{"formula": "monoclinic In₂Ga₂BNP₄", "sg": "Cm, no. 8", "xc": "PET-MAD-S 1.6 (machine-learned potential)", "enthalpy of formation [eV per atom]": -0.22}